DFT results

1. TaMoB$_{2}$(111) surface (space group Amm2): DFT-r2SCAN surface formation energy 2.84 J/m^2